- reaction Ti(cyclo[CCHCHCHCH])(CH3)2(Cp)* → Ti(CH3)2(Cp)* + cyclo[CCHCHCHCH]* on Si-terminated TiSi(210) (axes b < c < a): harmonic transition-state theory on rev-vdW-DF2 (remark: this method missed its lab check on barriers; an adsorbate's ring lies on the surface, and has nearly left its metal) log10 k_f(200 °C) in s⁻¹ 2.5, log10 k_f(300 °C) in s⁻¹ 4.2, log10 k_f(400 °C) in s⁻¹ 5.3
- the reaction AlI3* → AlI2* + I* on Al-terminated γ-TiAl(110) precovered with 4.4 N(CH3)2 per nm², 1.37 nm² cell: harmonic transition-state theory on r2SCAN+rVV10//rev-vdW-DF2 (remark: the same calculation in rev-vdW-DF2 missed its lab check on clean surfaces' barriers; the surface itself rearranges; the layer rearranges into a higher form than its reference, and a lower one may exist; the saddle has no imaginary mode on a rigid slab; the slab's lower magnetic state isn't used; may be too fast, as any rise to the separated fragments isn't counted) log10 k_f(200 °C) in s⁻¹ 1.4, log10 k_f(300 °C) in s⁻¹ 3.3, log10 k_f(400 °C) in s⁻¹ 4.6
- SiClN(CH3)2* -> SiN(CH3)2* + Cl* on RhSi(011) with the MnP structure, Si-terminated, in the b < a < c setting: harmonic transition-state theory on RPBE//rev-vdW-DF2 log10 k_f(200 °C) in s⁻¹ 5.1, log10 k_f(300 °C) in s⁻¹ 6.5, log10 k_f(400 °C) in s⁻¹ 7.4, log10(k_rev/s⁻¹) at 300 °C, per site at unit coverages 8.5
- reaction Ru(dmbd)(CO)3* → Ru(dmbd)(CO)2* + CO* on Ru(0001) precovered with 7.5 NH per nm², 1.59 nm² cell, dmbd: 2,3-dimethylbutadiene: harmonic transition-state theory on optB88-vdW//rev-vdW-DF2 (remark: the same calculation in rev-vdW-DF2 missed its lab check on clean surfaces' barriers; a ligand is bound by another atom than usual; the layer has a lower arrangement that the search missed; may be too fast, as any rise to the separated fragments isn't counted) log10 k_f(200 °C) in s⁻¹ 12.3, log10 k_f(300 °C) in s⁻¹ 12.6, log10 k_f(400 °C) in s⁻¹ 12.8
- the reaction H2O* → OH* + H* on Rh(211) precovered with 2.8 CH2CHCH2 per nm², 1.07 nm² cell: harmonic transition-state theory on rev-vdW-DF2 (remark: this method missed its lab check on clean surfaces' barriers) log10 k_f(200 °C) in s⁻¹ 6.5, log10 k_f(300 °C) in s⁻¹ 7.5, log10 k_f(400 °C) in s⁻¹ 8.3, log10(k_rev/s⁻¹) at 300 °C, per site at unit coverages 5.5
- the reaction AlF2* → AlF* + F* on Al-terminated Ni2Al3(10-11): harmonic transition-state theory on rev-vdW-DF2 (remark: this method missed its lab check on barriers) log10 k_f(200 °C) in s⁻¹ 8.1, log10 k_f(300 °C) in s⁻¹ 8.9, log10 k_f(400 °C) in s⁻¹ 9.5, log10(k_rev/s⁻¹) at 300 °C, per site at unit coverages 6.6
- the reaction ZrF2* + H* → ZrF* + HF* on Si-terminated ZrSi2(021) (axes c < a < b): harmonic transition-state theory on optB88-vdW//rev-vdW-DF2 (remark: the same calculation in rev-vdW-DF2 missed its lab check on barriers; the saddle is only one stage's, and another may be higher; DFT didn't follow the whole path) lg(k_f/s⁻¹) at 200 °C, site-normalised, unit coverages -9.1, lg(k_f/s⁻¹) at 300 °C, site-normalised, unit coverages -5.0, lg(k_f/s⁻¹) at 400 °C, site-normalised, unit coverages -2.1, log10(k_rev/s⁻¹) at 300 °C, per site at unit coverages 11.3
- dissociation of adsorbed Ir(acac)(CO)2 into Ir(CO)2* and acac* on iridium(111) bearing a NH precoverage of 3.7 nm⁻², 1.61 nm² cell, acac: acetylacetonate: harmonic transition-state theory on r2SCAN+rVV10//rev-vdW-DF2 (remark: the same calculation in rev-vdW-DF2 missed its lab check on clean surfaces' barriers; the layer has a lower arrangement that the search missed; the barrier may be far too high, as the path may not begin at the reactant's lowest pose; the layer rearranges into a higher form than its reference, and a lower one may exist; the search may have missed a lower arrangement of the layer; DFT didn't follow the whole path; may be too fast, as any rise to the separated fragments isn't counted) log10 k_f(200 °C) in s⁻¹ -2.2, log10 k_f(300 °C) in s⁻¹ 0.5, log10 k_f(400 °C) in s⁻¹ 2.4, log10(reaction probability per collision from the gas) at 300 °C, site blocking by the layer ignored 0.0
- CH3CC(ads) → CH2CC(ads) + H(ads) on Al-terminated NiAl(100): harmonic transition-state theory on optB88-vdW//rev-vdW-DF2 (remark: the same calculation in rev-vdW-DF2 missed its lab check on barriers) log10 k_f(200 °C) in s⁻¹ 1.0, log10 k_f(300 °C) in s⁻¹ 3.0, log10 k_f(400 °C) in s⁻¹ 4.4, log10(k_rev/s⁻¹) at 300 °C, per site at unit coverages -0.4
- bond scission in SiH3N(CH3)2* to give N(CH3)2* and SiH3* on Si-terminated NbSi2(10-12) with a pre-existing I adlayer of 5.2 atoms per nm², cell cross-section 1.53 nm^2: harmonic transition-state theory on rev-vdW-DF2 (remark: this method missed its lab check on clean surfaces' barriers; an adsorbed state may be short-lived; the layer rearranges into a higher form than its reference, and a lower one may exist; may be too fast, as any rise to the separated fragments isn't counted; further bonds break past the saddle) log10 k_f(200 °C) in s⁻¹ -2.3, log10 k_f(300 °C) in s⁻¹ 0.2, log10 k_f(400 °C) in s⁻¹ 1.9
- the reaction Cu(dmap)* → Cu* + dmap* on Al/Cu-terminated η2-CuAl(001) (axes b < c < a), dmap: 1-dimethylamino-2-propoxide: harmonic transition-state theory on optB88-vdW//rev-vdW-DF2 (remark: the same calculation in rev-vdW-DF2 missed its lab check on barriers; the surface itself rearranges; DFT didn't follow the whole path) log10 k_f(200 °C) in s⁻¹ 7.8, log10 k_f(300 °C) in s⁻¹ 8.6, log10 k_f(400 °C) in s⁻¹ 9.2, log10(k_rev/s⁻¹) at 300 °C, per site at unit coverages 8.5
- reaction Pt(CH2)(CH3)2(Cp)* → Pt(CH3)2(Cp)* + CH2* on Pt(111): harmonic transition-state theory on rev-vdW-DF2 (remark: this method missed its lab check on barriers; an adsorbate's ring lies on the surface, and has nearly left its metal) log10 k_f(200 °C) in s⁻¹ 10.7, log10 k_f(300 °C) in s⁻¹ 11.1, log10 k_f(400 °C) in s⁻¹ 11.4, log10(k_rev/s⁻¹) at 300 °C, per site at unit coverages 6.5